Calculated properties

At the r2SCAN meta-GGA level, an O atom (bonded to 1 In, 1 Ga and 1 Zn; 2.67 Å from the defect) at interstitial H (charge +1; as a hydroxyl; nearest metals Zn at 2.3 Å, Ga at 2.4 Å, In at 2.5 Å, In at 2.8 Å and Zn at 3.0 Å) in InGaZnO₄ (amorphous, quench rate = 3 K/ps) (remark: not checked against measurements; a learned potential made the glass; includes a lasting rearrangement of the glass; without the cell's charged background, about 0.2 eV higher per unit of positive charge; with the core hole its sign may differ) shows an initial-state O 1s core-level shift (CLS) from the mean O binding energy in the defect-free film of -0.03 eV and an O 1s binding energy shift without final-state effects, relative to the same atom in the absence of the defect of 0.18 eV.

According to r2SCAN+rVV10, a surface Al atom (bonded to F and 3 O, and to N of the adsorbate; 1.5 Å below the adsorbate-free surface's top heavy atom) beside intact adsorbed SiH3(NiPr2) on F-terminated amorphous Al₂O₃ (7.2 F nm⁻²) (surface coverage 0.90 nm⁻²) (remark: one small patch, and a learned potential made the glass; the surface is metastable, as it has a lower form; a bond of the surface opens) has an Al-F bond distance of 1.80 Å, a min. Al-O bond distance of 1.83 Å, a longest Al–O bond of 1.96 Å and an Al–N(ads) bond length of 2.12 Å.

According to ωB97M-V//PBE0-D3(BJ), the gas-phase reaction ScCp3 + HF → ScCp2F + CpH (remark: not checked against measurements; the reactants first form a complex; the barrier from the reactants' complex may be much higher) has an enthalpy of activation at 298 K (one step, relative to separated reactants) of -54.2 kJ mol⁻¹, a one-step Gibbs activation energy at 298 K and 1 bar with respect to the free reactants of -14 kJ mol⁻¹, a one-step Gibbs activation energy at 500 K and 1 bar with respect to the free reactants of 14 kJ mol⁻¹ and a one-step Gibbs activation energy at 700 K and 1 bar with respect to the free reactants of 43 kJ mol⁻¹.

According to B2GP-PLYP-D3(BJ)//ωB97X-D3(BJ), the removal of one hydrogen atom from an isolated Hf(O)H molecule to leave HfO (remark: not checked against measurements) has a BDE(0 K) of 2.12 eV.

At the RPBE on rescaled r2SCAN geometries level, cleavage through a sheet of Sb on Cu sites in the (100) plane of Cu (Fm-3m) (3.92 Sb per nm² or 1 per 4 primitive cells of the plane, neutral cell, cut between atomic planes 1.79 Å apart) (remark: not checked against measurements) shows a relaxed work of separation W_sep (both surfaces combined) of 1.588 J/m².

At the binary-encounter-Bethe (BEB) theory on Hartree-Fock orbitals with an ωB97M-V threshold level, gaseous Ni(C2Me2)(CO)3 (name: (2-butyne)tricarbonylnickel) (remark: not checked against measurements; its ionization threshold is unsure; Hartree-Fock's electronic state may differ from DFT's) shows a total electron impact ionisation cross-section at 50 eV of 16.3 Å², a total electron impact ionisation cross-section at 70 eV of 18.5 Å², a total electron impact ionisation cross-section at 100 eV of 19.2 Å², a total electron impact ionisation cross-section at 200 eV of 16.9 Å², a total electron impact ionisation cross-section at 500 eV of 10.9 Å² and a total electron impact ionisation cross-section at 1000 eV of 6.89 Å².

According to harmonic transition-state theory on optB88-vdW//rev-vdW-DF2, H abstraction from Si₂H₆* forming SiH₃SiH₂* and H* on Ir(111) functionalized with 3.1 acac per nm² (1.61 nm² cell, acac: acetylacetonate) (remark: the same calculation in rev-vdW-DF2 missed its lab check on clean surfaces' barriers; the layer has a lower arrangement that the search missed; the barrier may be too high, as the path starts above the reactants' lowest state; the layer rearranges into a higher form than its reference, and a lower one may exist; the search may have missed a lower arrangement of the layer; the saddle is mainly another motion than the bond's breaking) has a log10 of the reactive sticking probability at 300 °C, assuming no blocking by the layer of -5.8.

According to binary-encounter-Bethe (BEB) theory on Hartree-Fock orbitals with an ωB97M-V threshold, gaseous TiCl3(OPh) (name: trichloro(phenoxo)titanium) (remark: not checked against measurements; Hartree-Fock's electronic state may differ from DFT's) has a Maxwellian EII rate coefficient at kT_e = 2 eV of 5.2e-16 m³/s, a Maxwellian EII rate coefficient at kT_e = 3 eV of 4.3e-15 m³/s, a Maxwellian EII rate coefficient at kT_e = 5 eV of 2.9e-14 m³/s and a Maxwellian EII rate coefficient at kT_e = 10 eV of 1.6e-13 m³/s.

At the r2SCAN meta-GGA level, MgZn2-type CdCu₂ (remark: not checked against measurements) shows an a-axis ρ₀λ figure of merit in the constant-mean-free-path approximation of 8.94 ×10⁻¹⁶ Ω m², a ρλ along the c axis at constant λ of 10.9 ×10⁻¹⁶ Ω m² and a product of bulk resistivity and electron mean free path, averaged over current directions, with constant mean free path of 9.49 ×10⁻¹⁶ Ω m².

At the r2SCAN meta-GGA level, a complex of hydrogen in an interstitial position and fluorine in an interstitial position in quartz (silicon dioxide) (P3₂21, No. 154) (lowest-energy configuration for each charge state) (remark: the supercell may bias an open shell's anisotropy; not checked against measurements) shows a lowest principal elastic dipole moment at charge +1 and EF = Ev (positive sign: defect expands the lattice) of -2.7 eV, a P2 (principal elastic dipole components ordered P1 ≤ P2 ≤ P3, positive = expansive), q = +1, EF = E_VBM of -0.4 eV and a maximum eigenvalue of the elastic dipole tensor Pij for q = +1 and EF = E_VBM (positive = expansive) of 10.5 eV.

At the r2SCAN meta-GGA level, an In atom (neighbours O at 2.09, 2.12, 2.14, 2.17 and 2.20 Å; nearest metal In at 3.09 Å; 2.15 Å from the defect) at an O vacancy (charge +2; the missing O was bonded to 3 In; nearest metals In at 2.2 Å, In at 2.6 Å, In at 2.7 Å, In at 3.4 Å and In at 3.7 Å) in amorphous In2O3 (remark: such values missed their lab check, which had only other elements; a learned potential made the glass; includes a lasting rearrangement of the glass) shows a C_Q(¹¹⁵In) of 308 MHz and an EFG tensor asymmetry of 0.54.

According to r2SCAN+rVV10//rev-vdW-DF2, the surface reaction H₂(ad) → 2 H(ad) on Rh(111) with coadsorbed CH₂CHCH₂ (2.0 nm⁻²) (cell cross-section 1.01 nm^2) (remark: the same calculation in rev-vdW-DF2 missed its lab check on clean surfaces' barriers; it may split as it lands; the slab's lower magnetic state isn't used) has an intrinsic activation energy of the surface step, from the adsorbed reactant of 0.00 eV.

According to harmonic transition-state theory on RPBE//rev-vdW-DF2, the reaction Ru(chd)* → Ru(cyclo[CH2CHCHCHCHCH])* + H* on Al-terminated RuAl(100) (chd: 1,3-cyclohexadiene) (remark: the barrier may be too low, as DFT didn't follow the whole path) has a log10 k_fwd (s⁻¹) at 200 °C of 8.4, a log10 k_fwd (s⁻¹) at 300 °C of 9.3, a log10 k_fwd (s⁻¹) at 400 °C of 9.8 and a log10(k_rev/s⁻¹) at 300 °C, per site at unit coverages of 9.9.

At the r2SCAN meta-GGA level, orthorhombic (oIII, Pca2_1) HfO₂ with 3.12% of its oxygen sites left vacant without charge compensation (Hf₃₂O₆₂ supercell, zero stress) (remark: not checked against measurements) shows a K_VRH of 215 GPa and an isotropic aggregate shear modulus, (GV + GR)/2 of 116 GPa.

At the r2SCAN meta-GGA level, wurtzite AlN with Mg on 8.33% of the cation sites and Si on 8.33% of the cation sites ((0001) film at -2% biaxial strain, one quasi-random Al40Mg4Si4N48 cell, single domain) (remark: not checked against measurements) shows a 33 component of the piezoelectric stress tensor e of 1.09 C/m2, a 31 component of the piezoelectric stress tensor e of -0.69 C/m2, a 15 component of the piezoelectric stress tensor e of -0.45 C/m2 and an e31,f of -0.97 C/m2.

At the RPBE level, host Si-O bond close to the interface of an amorphous SiO₂ film on amorphous InGaZnO₄ (0.4 Å into the amorphous InGaZnO4 from interface 1, total charge 0, reaction: Si-O + H2S → Si-SH + H-O) (remark: one path at one site in one model; not checked against measurements) shows an ETS − EIS of 3.15 eV, a barrier height for the reverse reaction of 1.75 eV and an energy difference between final and initial states, E_f − Ei of 1.40 eV.